Relaxed structures from a DFT study of an O vacancy holding one H in amorphous In-Ga-Mg oxide (In:Ga:Mg = 1:1:1)

They can include metastable forms and reference structures, such as a clean host or a free molecule. Learned potentials proposed many of the starting structures, and made any amorphous part.

A periodic cell (Ga22HIn22Mg22O87, charge -1), relaxed in HSE06:
154
Lattice="12.4288 0 0 0 12.4288 0 0 0 12.4288" pbc="T T T"
O 6.951 8.821 0.063
O 5.443 6.268 0.22
In 1.894 0.115 0.3
O 8.487 11.409 0.342
O 8.318 1.734 0.42
In 6.69 4.565 0.405
Ga 1.405 4.555 0.513
O 8.421 5.66 0.453
O 5.701 2.806 0.61
Ga 9.567 0.458 0.684
Mg 6.591 0.951 0.684
O 0.23 2.764 0.745
Ga 8.51 9.616 0.749
O 2.261 6.277 0.779
Ga 11.614 6.95 0.827
Ga 11.104 3.818 0.923
O 3.27 1.537 0.95
H 0.113 8.212 0.96
O 12.189 5.251 1.277
In 2.559 9.092 1.41
O 4.922 9.851 1.523
In 5.831 7.877 1.654
O 11.121 10.861 2.082
O 1.053 0.313 2.207
O 5.844 0.246 2.338
O 10.307 0.968 2.337
O 9.922 3.91 2.325
O 2.225 4.121 2.251
O 10.571 7.014 2.416
O 8.659 9.103 2.45
O 6.98 4.749 2.55
In 8.872 5.772 2.513
O 3.898 7.534 2.474
Ga 2.804 5.952 2.566
In 1.068 2.363 2.661
In 4.052 1.251 2.861
In 10.775 9.017 2.905
Ga 5.142 11.044 2.862
Ga 9.499 2.375 3.171
O 7.765 1.834 3.312
O 3.485 11.699 3.283
Ga 6.702 3.295 3.547
O 1.409 6.711 3.525
Ga 10.703 12.013 3.506
O 6.435 7.816 3.655
In 1.422 11.3 3.679
O 4.081 5.478 3.902
O 12.367 3.389 4.048
O 0.296 9.485 3.981
O 5.075 2.656 4.06
Mg 7.453 0.018 4.209
O 2.526 1.974 4.192
Mg 7.856 9.323 4.168
O 6.379 10.716 4.151
In 0.212 5.355 4.4
Ga 4.865 7.112 4.432
Mg 2.043 8.339 4.351
O 9.195 11.445 4.422
O 8.707 5.954 4.597
O 11.968 0.175 4.731
In 3.34 3.842 4.84
O 9.97 2.304 4.937
O 9.932 8.812 4.895
O 3.952 8.628 5.069
O 7.181 3.553 5.402
Mg 11.828 2.227 5.519
Ga 9.782 7.075 5.467
Mg 5.595 9.711 5.621
O 11.579 6.635 5.691
Mg 12.092 8.697 5.687
O 1.969 11.481 5.743
O 1.844 5.001 5.845
Mg 7.277 5.425 5.805
Mg 2.691 0.977 5.952
Ga 8.588 2.466 6.042
O 5.608 6.336 6.018
O 4.579 0.317 6.092
O 7.464 0.94 6.06
In 5.649 2.089 6.166
O 1.449 8.255 6.246
O 7.497 9.67 6.416
In 9.415 10.522 6.402
In 0.16 11.859 6.635
O 3.76 2.892 6.667
O 0.976 1.648 6.872
O 11.55 3.724 6.894
Mg 3.034 9.174 6.889
O 11.486 10.074 6.915
Mg 1.915 6.623 7.121
O 9.504 7.213 7.265
O 4.748 10.044 7.33
In 1.136 3.809 7.386
Ga 4.642 11.821 7.636
O 7.703 5.135 7.712
O 9.617 12.078 7.706
O 9.004 2.617 7.823
Mg 11.263 6.274 7.753
Ga 5.169 6.434 7.809
O 3.583 7.386 7.871
In 7.862 0.728 8.232
O 6.247 2.374 8.216
Ga 10.63 3.299 8.442
O 0.792 5.681 8.397
Ga 8.143 6.78 8.355
Mg 6.538 9.708 8.392
O 6.487 7.59 8.516
Mg 4.23 2.967 8.675
Mg 12.286 9.592 8.738
O 0.321 11.957 8.691
O 3.43 0.064 8.848
O 5.138 4.82 8.754
O 6.13 11.96 8.808
Ga 6.845 4.01 8.888
Mg 1.012 1.435 8.984
O 2.27 3.256 9.048
O 1.954 9.563 8.981
O 11.566 7.783 9.119
O 10.542 4.992 9.214
O 11.514 1.987 9.399
Mg 10.678 12.346 9.441
In 3.418 8.332 9.794
O 8.07 9.724 9.885
In 1.889 11.383 10.046
O 8.751 0.644 10.11
Mg 12.156 6.077 10.127
O 8.523 7.005 10.148
O 5.282 9.269 10.089
O 11.085 10.428 10.14
Ga 2.268 4.662 10.246
Ga 4.803 0.232 10.291
In 10.001 8.602 10.329
O 3.128 6.314 10.373
O 4.573 2.039 10.473
O 7.674 3.952 10.565
Mg 6.943 8.2 10.575
Mg 7.865 11.478 10.832
O 1.276 0.964 10.915
In 9.418 5.287 11.048
Mg 8.754 2.334 11.103
O 0.704 4.736 11.159
Mg 11.998 2.006 11.373
O 3.555 11.618 11.388
O 10.943 6.661 11.576
O 6.107 12.096 11.576
O 10.355 3.408 11.728
O 10.977 0.336 11.945
O 3.121 4.129 11.882
In 5.075 10.212 11.928
O 3.564 8.453 11.992
O 1.086 10.739 12.002
Ga 4.104 2.633 12.141
Ga 3.692 6.515 12.12
In 11.483 10.73 12.246
O 10.114 9.131 12.397

A periodic cell (Ga22HIn22Mg22O87, charge +1), relaxed in r2SCAN:
154
Lattice="12.4288 0 0 0 12.4288 0 0 0 12.4288" pbc="T T T"
O 9.933 9.204 0.227
Ga 1.247 4.532 0.333
O 8.242 11.506 0.259
In 1.854 0.07 0.427
O 8.334 1.797 0.354
In 6.704 4.497 0.418
O 8.416 5.604 0.428
O 5.272 6.112 0.403
Mg 6.632 0.912 0.478
Ga 9.484 0.429 0.619
O 5.655 2.773 0.66
Ga 8.158 9.708 0.668
O 0.298 2.834 0.762
O 2.18 6.134 0.79
Ga 11.682 7.044 0.844
In 1.701 8.404 0.778
Ga 11.062 3.812 0.965
O 3.069 1.687 1.125
O 12.151 5.268 1.26
O 4.859 9.915 1.466
In 5.34 7.88 1.619
O 5.707 0.294 2.015
O 11.373 10.668 2.245
O 0.982 0.291 2.276
O 10.326 0.867 2.276
O 10.448 7.077 2.27
O 3.211 7.929 2.322
O 9.916 3.857 2.382
In 8.836 5.729 2.483
O 8.168 9.446 2.49
O 6.988 4.682 2.559
Ga 2.625 6.078 2.645
In 1.195 2.387 2.671
In 10.156 9.065 2.682
Ga 5.318 11.095 2.693
O 2.37 4.172 2.77
In 4.136 1.266 2.903
H 0.274 9.912 3.091
Ga 9.52 2.264 3.157
O 7.773 1.712 3.306
Ga 6.773 3.218 3.543
O 1.126 6.815 3.482
O 6.227 7.797 3.496
Ga 10.913 12.007 3.49
O 3.729 11.641 3.568
O 0.872 9.769 3.86
O 12.368 3.286 4.042
O 3.962 5.881 3.972
In 1.668 11.783 4.005
O 5.098 2.708 4.101
Mg 2.29 8.353 4.145
O 6.306 10.97 4.222
O 2.541 1.703 4.256
Mg 7.321 9.288 4.291
In 0.198 5.264 4.387
O 9.433 11.473 4.429
Mg 7.699 12.397 4.369
O 8.695 6.134 4.529
In 3.392 3.953 4.698
Ga 4.929 7.297 4.697
O 12.137 0.155 4.787
O 10.384 8.795 4.754
O 10.011 2.229 4.922
O 4.001 8.869 5.003
Mg 4.587 10.852 5.304
O 7.263 3.575 5.379
Ga 9.887 7.146 5.406
Mg 11.857 2.148 5.54
Mg 12.3 8.63 5.459
O 11.633 6.541 5.727
O 1.867 4.983 5.789
Mg 7.374 5.457 5.789
O 2.188 11.499 6.023
O 7.57 0.991 6.084
Ga 8.672 2.542 6.053
O 5.687 6.321 6.06
O 1.61 8.195 6.08
Mg 2.83 1.059 6.194
In 5.71 2.128 6.229
O 7.842 9.532 6.228
O 4.701 0.291 6.277
In 9.699 10.405 6.29
O 3.744 2.933 6.628
O 11.741 9.938 6.849
In 0.218 11.836 6.776
O 11.624 3.687 6.906
Mg 3.103 9.161 6.876
O 1.008 1.567 6.95
Mg 1.968 6.585 7.023
O 9.524 7.19 7.194
O 4.806 10.122 7.186
In 1.258 3.697 7.275
O 10.034 12.022 7.61
O 7.76 5.097 7.697
Mg 11.23 6.211 7.69
O 9.081 2.605 7.843
Ga 5.229 6.43 7.843
O 3.63 7.365 7.818
Mg 6.687 9.615 7.878
Ga 4.956 11.789 7.881
In 8.196 0.588 8.093
O 6.202 2.348 8.277
Ga 8.205 6.754 8.334
O 0.985 5.588 8.447
O 6.559 7.632 8.443
Ga 10.725 3.268 8.472
O 6.678 11.626 8.559
Mg 12.321 9.434 8.723
Mg 4.261 3.025 8.752
O 5.203 4.84 8.796
O 0.379 11.937 8.826
Ga 6.898 3.974 8.879
O 2.26 3.151 9.046
O 1.928 9.484 9.043
O 3.615 12.389 8.996
Mg 1.027 1.424 9.087
O 11.542 7.691 9.066
O 10.576 4.974 9.209
O 11.548 1.959 9.475
Mg 10.801 12.244 9.546
In 3.419 8.222 9.775
Ga 2.034 4.764 9.926
O 5.205 9.276 10.025
O 8.233 9.649 9.957
O 8.876 0.56 10.063
Mg 12.064 6.115 10.11
O 8.504 6.943 10.139
In 1.83 11.242 10.176
O 3.141 6.191 10.284
O 11.261 10.28 10.274
Mg 6.923 8.255 10.44
In 10.012 8.542 10.444
Mg 7.695 11.457 10.528
Ga 4.504 0.361 10.572
O 4.416 2.153 10.617
O 7.709 3.901 10.555
O 1.242 0.845 11.022
Mg 8.822 2.298 11.005
O 0.597 4.731 11.046
In 9.414 5.26 11.044
Mg 11.982 1.962 11.44
O 5.996 12.097 11.386
O 10.916 6.771 11.593
O 3.414 11.627 11.608
O 10.403 3.38 11.742
O 3.002 4.181 11.942
O 3.432 8.269 11.947
In 4.966 10.14 11.874
O 10.987 0.241 11.991
Ga 3.628 6.132 12.047
Ga 4.002 2.727 12.31
O 1.127 10.519 12.299
O 6.737 8.749 12.405
In 11.476 10.645 12.381

A periodic cell (Ga22HIn22Mg22O87, charge +1), relaxed in HSE06:
154
Lattice="12.4288 0 0 0 12.4288 0 0 0 12.4288" pbc="T T T"
O 9.95 9.211 0.239
Ga 1.234 4.534 0.317
O 8.239 11.491 0.257
In 1.86 0.083 0.427
O 8.327 1.782 0.352
O 8.414 5.568 0.438
O 5.244 6.128 0.435
Mg 6.61 0.942 0.458
In 6.669 4.542 0.479
Ga 9.465 0.415 0.626
O 5.654 2.808 0.617
Ga 8.166 9.698 0.665
O 0.301 2.84 0.761
O 2.172 6.114 0.809
Ga 11.663 7.035 0.832
In 1.683 8.388 0.781
Ga 11.058 3.805 0.95
O 3.085 1.69 1.105
O 12.133 5.265 1.233
O 4.852 9.939 1.452
In 5.308 7.909 1.61
O 5.693 0.324 1.996
O 1.004 0.321 2.273
O 10.306 0.839 2.287
O 10.432 7.081 2.251
O 3.19 7.926 2.319
O 11.382 10.652 2.273
O 9.925 3.833 2.375
In 8.863 5.702 2.488
O 8.19 9.456 2.489
O 7.008 4.676 2.593
In 1.193 2.408 2.678
Ga 2.617 6.069 2.657
In 10.162 9.057 2.69
Ga 5.313 11.128 2.672
O 2.383 4.164 2.798
In 4.128 1.289 2.891
H 0.274 9.91 3.114
Ga 9.526 2.249 3.161
O 7.78 1.709 3.327
O 1.125 6.795 3.506
O 6.215 7.814 3.466
O 3.729 11.666 3.549
Ga 10.913 11.995 3.503
Ga 6.781 3.21 3.569
O 0.891 9.778 3.865
O 3.956 5.879 3.983
In 1.673 11.791 3.982
O 5.102 2.707 4.102
O 12.381 3.297 4.059
Mg 2.288 8.345 4.14
O 2.548 1.716 4.245
O 6.298 10.984 4.199
Mg 7.309 9.302 4.263
In 0.218 5.26 4.439
O 9.438 11.476 4.448
Mg 7.704 12.392 4.385
O 8.715 6.132 4.527
In 3.399 3.952 4.707
Ga 4.941 7.292 4.674
O 12.146 0.139 4.795
O 10.414 8.786 4.753
O 10.019 2.225 4.923
O 4.006 8.86 4.981
Mg 4.571 10.872 5.283
O 7.271 3.57 5.394
Ga 9.896 7.148 5.41
Mg 11.866 2.138 5.539
Mg 12.315 8.635 5.475
O 11.634 6.533 5.75
O 1.88 4.968 5.817
Mg 7.385 5.458 5.78
O 2.215 11.519 5.984
O 7.568 0.989 6.094
Ga 8.678 2.525 6.054
O 5.712 6.35 6.05
O 1.624 8.188 6.086
Mg 2.844 1.075 6.174
In 5.715 2.122 6.234
O 7.858 9.532 6.188
O 4.707 0.294 6.28
In 9.709 10.405 6.284
O 3.766 2.935 6.614
Mg 3.167 9.1 6.834
In 0.285 11.818 6.769
O 11.633 3.654 6.915
O 11.754 9.954 6.85
O 1.029 1.561 6.951
Mg 1.97 6.58 7.036
O 9.521 7.21 7.193
O 4.815 10.12 7.153
In 1.246 3.692 7.29
O 9.978 11.976 7.638
O 7.764 5.117 7.686
Mg 11.217 6.24 7.708
O 9.087 2.59 7.836
Ga 5.248 6.444 7.833
O 3.639 7.361 7.827
Mg 6.688 9.616 7.803
Ga 4.953 11.777 7.873
In 8.186 0.577 8.102
O 6.201 2.36 8.268
Ga 8.207 6.767 8.333
O 0.982 5.593 8.448
O 6.57 7.659 8.427
Ga 10.72 3.264 8.476
O 6.676 11.604 8.54
Mg 4.269 3.043 8.743
Mg 12.312 9.438 8.736
O 5.222 4.852 8.773
O 0.382 11.931 8.814
Ga 6.913 3.98 8.859
O 2.264 3.167 9.039
O 3.62 12.355 8.995
Mg 1.02 1.417 9.087
O 11.528 7.701 9.081
O 1.895 9.467 9.116
O 10.571 4.973 9.202
O 11.549 1.956 9.475
Mg 10.787 12.221 9.526
In 3.4 8.216 9.789
Ga 2.032 4.779 9.921
O 8.254 9.656 10.018
O 8.866 0.564 10.064
Mg 12.041 6.114 10.111
O 8.497 6.95 10.135
O 5.177 9.253 10.052
In 1.8 11.233 10.202
O 3.158 6.186 10.283
O 11.265 10.28 10.287
Mg 6.922 8.281 10.434
O 7.741 3.897 10.512
In 10.014 8.544 10.463
Mg 7.703 11.46 10.55
Ga 4.486 0.355 10.563
O 4.396 2.143 10.601
O 1.226 0.828 11.023
Mg 8.812 2.297 11.01
O 0.6 4.758 11.036
In 9.389 5.256 11.035
Mg 11.961 1.934 11.44
O 5.984 12.1 11.376
O 10.889 6.768 11.587
O 3.402 11.624 11.605
O 10.398 3.375 11.735
O 2.991 4.188 11.936
In 4.971 10.159 11.868
O 10.975 0.228 12.016
O 3.402 8.244 11.959
Ga 3.608 6.146 12.055
Ga 3.996 2.739 12.285
O 1.119 10.537 12.322
O 6.729 8.757 12.412
In 11.48 10.648 12.389

A periodic cell (Ga22HIn22Mg22O87, charge +1), relaxed in r2SCAN:
154
Lattice="12.4288 0 0 0 12.4288 0 0 0 12.4288" pbc="T T T"
O 6.967 8.804 0.036
O 8.724 11.23 0.082
O 5.46 6.222 0.19
In 6.831 4.619 0.334
O 10.222 8.848 0.324
In 1.886 0.119 0.39
O 8.352 1.643 0.355
Ga 1.104 4.878 0.5
O 8.712 5.767 0.511
Ga 9.615 0.371 0.577
Mg 6.558 1.079 0.58
O 5.713 2.916 0.694
O 2.118 6.566 0.656
Ga 10.633 6.931 0.691
O 0.091 2.858 0.788
Ga 8.5 9.565 0.81
Ga 10.935 3.827 0.936
In 2.514 8.799 1.038
O 3.065 1.806 1.083
O 11.801 5.458 1.079
O 4.831 9.83 1.456
In 5.74 7.843 1.593
O 5.535 0.266 1.958
O 2.029 4.362 2.082
O 11.211 10.862 2.072
O 10.338 0.943 2.242
H 1.58 9.613 2.204
O 1.169 0.323 2.305
O 9.806 3.86 2.373
O 3.77 7.607 2.367
O 6.979 4.691 2.501
Ga 2.709 6.058 2.539
O 10.361 7.115 2.522
In 1.137 2.466 2.577
O 8.47 9.358 2.602
In 8.796 5.712 2.701
Ga 5.189 11.076 2.684
In 3.965 1.226 2.914
In 10.584 9.142 2.999
Ga 9.436 2.259 3.12
O 7.696 1.669 3.235
Ga 6.689 3.19 3.459
O 1.29 6.791 3.479
Ga 10.845 12.079 3.47
O 6.334 7.745 3.587
O 3.595 11.601 3.579
O 3.995 5.582 3.856
In 1.409 11.41 3.89
O 12.386 3.405 4
O 5.08 2.612 4.088
O 0.363 9.597 4.066
O 2.518 2.054 4.232
O 6.258 10.909 4.156
Mg 7.433 9.29 4.322
In 0.23 5.353 4.432
Mg 1.967 8.375 4.357
O 9.407 11.499 4.447
Mg 7.641 12.367 4.358
Ga 4.781 7.232 4.497
O 12.105 0.214 4.73
O 8.634 6.017 4.726
O 9.983 2.259 4.872
In 3.458 3.914 4.9
O 3.818 8.78 4.964
O 10.183 8.802 5.002
O 7.21 3.524 5.318
Mg 4.525 10.775 5.283
Mg 11.86 2.219 5.454
Ga 9.787 7.109 5.534
O 11.575 6.565 5.733
Mg 12.124 8.675 5.723
Mg 7.173 5.384 5.795
O 1.886 5.002 5.856
O 2.066 11.499 5.915
Ga 8.653 2.545 6.021
O 5.469 6.236 5.978
Mg 2.756 1.02 6.061
O 7.57 0.971 6.069
O 4.646 0.242 6.224
In 5.714 2.05 6.216
O 1.458 8.191 6.281
O 7.764 9.631 6.3
In 9.615 10.502 6.387
O 3.78 2.846 6.705
In 0.14 11.918 6.765
O 1.013 1.593 6.937
O 11.627 3.705 6.857
Mg 3.025 9.161 6.93
O 11.643 10.05 6.996
Mg 1.951 6.584 7.159
O 4.74 10.111 7.186
O 9.524 7.178 7.337
In 1.237 3.715 7.357
O 10.044 12.165 7.607
O 7.637 5.061 7.69
Mg 11.266 6.173 7.692
O 9.064 2.636 7.811
Ga 5.151 6.393 7.792
O 3.616 7.4 7.827
Ga 4.937 11.788 7.855
Mg 6.649 9.627 7.977
In 8.155 0.638 8.118
O 6.224 2.312 8.291
Ga 8.101 6.714 8.314
Ga 10.733 3.236 8.411
O 6.476 7.591 8.405
O 0.989 5.533 8.507
O 6.649 11.662 8.559
Mg 4.24 2.929 8.767
O 5.104 4.81 8.792
Mg 0.005 9.515 8.752
O 0.422 11.945 8.836
Ga 6.795 3.972 8.917
O 3.704 0.032 9.05
O 11.692 7.705 8.973
O 2.052 9.574 9.012
Mg 1.064 1.437 9.083
O 2.285 3.158 9.104
O 10.62 4.94 9.152
O 11.593 1.985 9.444
Mg 10.845 12.313 9.566
In 3.559 8.333 9.739
O 8.26 9.589 9.806
O 5.375 9.376 9.999
O 8.899 0.569 10.056
Ga 2.184 4.73 10.108
Mg 12.204 6.093 10.071
O 8.421 6.875 10.12
In 10.048 8.487 10.156
O 11.203 10.266 10.246
In 1.948 11.328 10.163
O 3.064 6.37 10.287
Mg 6.972 8.231 10.468
Ga 4.639 0.395 10.626
O 7.63 3.924 10.626
Mg 7.857 11.398 10.58
O 4.514 2.186 10.682
In 9.434 5.202 10.895
O 1.336 0.94 11.003
Mg 8.766 2.258 11.029
O 0.663 4.722 11.139
O 10.859 6.772 11.322
Mg 12.032 2.05 11.423
O 6.165 12.139 11.459
O 10.295 3.385 11.685
O 3.542 11.659 11.652
O 11.094 0.276 11.9
O 3.184 4.396 11.859
O 3.746 8.4 11.894
In 5.175 10.219 11.885
Ga 3.683 6.283 12.025
O 1.164 10.591 12.13
Ga 4.041 2.875 12.333
In 11.501 10.627 12.314

A periodic cell (Ga22HIn22Mg22O87, charge +1), relaxed in HSE06:
154
Lattice="12.4288 0 0 0 12.4288 0 0 0 12.4288" pbc="T T T"
O 6.789 8.794 0.002
O 1.183 10.456 0.15
O 10.022 9.137 0.197
O 8.34 11.443 0.267
In 1.904 0.083 0.42
O 8.351 1.757 0.376
Mg 6.606 1.021 0.509
Ga 1.26 4.618 0.474
In 6.667 4.605 0.505
O 8.413 5.628 0.471
O 5.238 6.182 0.451
O 5.664 2.868 0.63
Ga 9.518 0.408 0.653
O 2.08 6.434 0.671
Ga 8.281 9.66 0.713
O 0.198 2.808 0.771
Ga 11.411 6.981 0.844
H 0.083 8.201 0.939
In 2.03 8.67 0.89
Ga 11.022 3.803 0.954
O 3.113 1.719 1.05
O 12.045 5.303 1.242
O 4.84 9.963 1.458
In 5.424 7.95 1.604
O 5.666 0.371 2.015
O 2.169 4.274 2.162
O 11.198 10.819 2.156
O 1.134 0.353 2.3
O 10.351 0.939 2.287
O 10.358 7.141 2.342
O 9.886 3.886 2.39
O 3.286 7.927 2.388
Ga 2.576 6.088 2.544
O 8.259 9.39 2.526
In 1.163 2.445 2.639
O 6.989 4.698 2.628
In 8.819 5.745 2.554
Ga 5.271 11.176 2.678
In 10.279 9.144 2.816
In 4.081 1.34 2.888
Ga 9.526 2.296 3.176
O 7.795 1.704 3.333
O 1.16 6.746 3.513
O 6.222 7.769 3.493
O 3.676 11.726 3.538
Ga 10.889 12.067 3.503
Ga 6.803 3.205 3.581
O 0.834 9.603 3.836
O 3.924 5.755 3.852
In 1.552 11.481 3.86
O 5.144 2.703 4.132
O 12.42 3.346 4.064
O 2.612 2.09 4.216
Mg 2.231 8.301 4.203
O 6.265 10.975 4.192
Mg 7.306 9.296 4.277
Mg 7.692 12.383 4.399
In 0.209 5.29 4.505
O 9.439 11.493 4.46
O 8.686 6.166 4.596
Ga 4.887 7.208 4.618
O 12.162 0.166 4.763
O 10.398 8.814 4.848
O 10.05 2.246 4.93
In 3.5 3.983 4.852
O 3.99 8.78 4.995
Mg 4.5 10.893 5.272
O 7.31 3.558 5.405
Mg 11.907 2.168 5.529
Ga 9.888 7.167 5.47
Mg 12.347 8.739 5.452
Mg 7.347 5.441 5.79
O 11.617 6.535 5.786
O 1.917 4.989 5.861
O 2.222 11.571 5.88
O 5.584 6.195 6.005
O 7.597 0.981 6.11
Mg 2.83 1.11 6.057
Ga 8.714 2.516 6.071
O 1.595 8.166 6.176
O 7.845 9.568 6.203
O 4.697 0.314 6.255
In 5.759 2.11 6.254
In 9.707 10.433 6.32
O 3.826 2.935 6.682
In 0.319 11.853 6.719
Mg 3.186 9.054 6.829
O 1.063 1.606 6.923
O 11.646 3.661 6.922
O 11.776 10.006 6.876
Mg 1.968 6.583 7.133
O 4.782 10.145 7.14
In 1.245 3.727 7.345
O 9.544 7.263 7.257
O 7.735 5.134 7.693
O 9.976 11.995 7.675
Mg 11.237 6.292 7.753
Ga 5.252 6.409 7.82
O 3.67 7.364 7.836
Mg 6.666 9.636 7.817
Ga 4.965 11.805 7.845
O 9.096 2.607 7.856
In 8.189 0.589 8.137
O 6.228 2.349 8.295
Ga 8.205 6.775 8.34
O 6.562 7.653 8.378
Ga 10.726 3.287 8.485
O 0.984 5.576 8.517
O 6.666 11.627 8.538
Mg 12.376 9.463 8.743
Mg 4.273 3.035 8.752
O 5.215 4.847 8.806
O 0.431 11.979 8.764
Ga 6.909 3.982 8.88
O 3.677 12.402 9.015
Mg 1.014 1.464 9.077
O 2.274 3.18 9.086
O 11.598 7.719 9.128
O 1.967 9.515 9.112
O 10.576 4.994 9.209
O 11.571 1.987 9.488
Mg 10.824 12.242 9.55
In 3.499 8.282 9.764
Ga 2.082 4.77 10.043
O 5.28 9.327 10.007
O 8.308 9.68 9.998
In 1.958 11.348 10.043
O 8.888 0.582 10.089
Mg 12.083 6.072 10.146
O 8.487 6.966 10.14
O 3.124 6.295 10.283
O 11.352 10.306 10.313
Mg 6.977 8.313 10.432
In 10.06 8.567 10.439
O 7.724 3.909 10.536
Ga 4.557 0.394 10.595
O 4.412 2.175 10.623
Mg 7.782 11.468 10.624
O 1.241 0.78 11.014
Mg 8.803 2.305 11.038
In 9.364 5.263 11.034
O 0.631 4.734 11.142
O 6.042 12.14 11.421
Mg 11.968 1.961 11.459
O 10.866 6.748 11.554
O 3.438 11.623 11.584
O 10.354 3.409 11.728
O 3.062 4.322 11.902
O 3.584 8.381 11.94
In 5.057 10.188 11.863
O 11.008 0.237 12.001
Ga 3.609 6.243 12.043
Ga 4.005 2.828 12.288
In 11.516 10.656 12.413

A periodic cell (Ga22HIn22Mg22O87, charge +1), relaxed in r2SCAN:
154
Lattice="12.4288 0 0 0 12.4288 0 0 0 12.4288" pbc="T T T"
O 1.175 10.484 0.008
O 6.861 8.788 0.091
O 10.115 9.103 0.092
O 5.333 6.12 0.229
In 1.992 0.005 0.365
Ga 1.361 4.429 0.425
O 8.316 1.7 0.469
In 6.766 4.521 0.475
O 8.391 5.81 0.526
O 8.432 11.345 0.494
O 2.263 6.185 0.638
O 5.697 2.786 0.656
In 1.788 8.458 0.713
Ga 9.545 0.408 0.764
Mg 6.578 0.938 0.765
O 0.199 2.797 0.753
Ga 11.72 7.044 0.787
Ga 8.424 9.515 0.806
O 3.295 1.516 0.97
Ga 11.049 3.873 0.967
O 12.219 5.283 1.317
In 5.188 7.908 1.436
O 4.856 9.957 1.506
O 11.056 10.901 2.13
O 1.013 0.318 2.208
O 2.245 4.097 2.16
O 10.34 1.037 2.356
O 3.138 7.868 2.377
O 5.877 0.268 2.487
Ga 2.661 5.928 2.484
In 8.273 6.547 2.53
O 10.734 6.982 2.513
O 8.667 8.804 2.496
O 10.135 4.059 2.554
O 7.005 4.772 2.574
In 1.063 2.368 2.685
In 4.076 1.28 2.91
H 0.73 7.228 2.872
In 10.909 9.02 2.86
Ga 5.119 11.028 2.906
Ga 9.536 2.466 3.196
O 6.284 7.468 3.162
O 3.433 11.679 3.233
O 7.81 1.894 3.319
O 1.13 6.592 3.49
Ga 10.675 12.082 3.538
Ga 6.761 3.356 3.6
In 11.744 5.343 3.704
O 3.975 5.634 3.758
O 0.57 9.426 3.784
In 1.403 11.43 3.797
O 5.1 2.757 4.097
O 0.056 3.467 4.124
O 6.439 10.66 4.108
Mg 7.375 0.098 4.185
O 2.545 1.981 4.206
Mg 2.329 8.294 4.217
Mg 8.165 9.696 4.188
O 9.149 11.481 4.4
Ga 5.048 6.983 4.468
O 8.606 6.239 4.584
O 12.005 0.115 4.737
In 3.37 3.903 4.806
O 10.112 8.966 4.867
O 10.029 2.285 4.962
O 4.217 8.562 5.007
O 7.281 3.564 5.447
O 11.525 6.596 5.521
Ga 9.786 7.25 5.476
Mg 11.855 2.308 5.558
Mg 12.276 8.668 5.578
Mg 5.771 9.687 5.634
O 2.033 11.516 5.832
O 2.127 5.086 5.923
Mg 7.445 5.408 5.909
O 4.672 0.323 6.003
Mg 2.758 1.026 6.011
O 5.689 6.188 6.008
O 7.501 0.932 6.092
Ga 8.651 2.428 6.081
O 1.636 8.235 6.102
In 5.692 2.14 6.208
O 7.663 9.666 6.361
In 9.567 10.529 6.489
O 3.753 2.838 6.683
In 0.188 11.9 6.697
Mg 3.171 9.164 6.832
O 0.937 1.656 6.851
O 11.641 10.017 6.901
O 11.568 3.836 6.98
Mg 2.012 6.631 7.093
In 1.235 3.797 7.205
O 9.541 7.194 7.271
O 4.857 10.058 7.291
Mg 11.26 6.09 7.625
Ga 4.735 11.843 7.563
O 9.76 12.108 7.746
O 7.766 5.117 7.816
Ga 5.222 6.422 7.811
O 9.063 2.591 7.865
O 3.672 7.428 7.857
In 7.926 0.72 8.267
O 6.277 2.372 8.268
Ga 8.195 6.793 8.397
Mg 6.574 9.736 8.445
Ga 10.664 3.299 8.521
O 0.92 5.64 8.466
O 6.535 7.614 8.479
Mg 4.198 2.972 8.705
O 0.339 12.008 8.739
O 3.513 0.092 8.778
O 5.148 4.828 8.782
Mg 12.346 9.517 8.755
O 6.186 11.946 8.804
Mg 0.973 1.508 9.036
O 2.198 3.187 9.005
Ga 6.845 4.009 8.962
O 1.976 9.541 9.027
O 11.569 7.737 9.079
O 10.529 5 9.268
O 11.504 1.985 9.509
Mg 10.733 12.338 9.544
In 3.475 8.294 9.82
Ga 1.993 4.77 9.928
O 8.126 9.739 9.937
In 1.99 11.43 9.931
Mg 12.062 6.098 10.111
O 5.317 9.29 10.087
O 8.781 0.609 10.164
O 8.531 7.027 10.194
O 11.22 10.379 10.232
Ga 4.875 0.249 10.253
O 3.067 6.26 10.262
In 10.046 8.593 10.383
O 4.58 2.038 10.471
Mg 6.962 8.216 10.614
O 7.653 3.956 10.663
Mg 7.879 11.468 10.926
O 1.231 0.812 10.991
Mg 8.738 2.313 11.149
O 0.627 4.723 11.132
In 9.38 5.316 11.119
O 3.542 11.638 11.341
Mg 11.981 1.934 11.47
O 10.941 6.71 11.605
O 6.106 12.123 11.604
O 10.29 3.44 11.809
O 3.104 4.081 11.783
Ga 3.698 5.907 11.927
In 5.037 10.243 11.926
O 10.944 0.274 11.993
O 3.569 8.423 11.99
Ga 4.125 2.603 12.148
In 11.525 10.708 12.34
